DFT results

* cubic nickel indium antimonide Ni4InSb [F-43m, cubic]: TASK (remark: doubtful: the average over energy may be far from the value at the Fermi level itself, and can even change the other way) DOS near EF (about ±0.4 eV) 0.721 states/eV per atom
* cubic intermetallic Nb3Co [Pm-3n, cubic]: r2SCAN+rVV10 DOS near EF (about ±0.4 eV) 0.922 states/eV per atom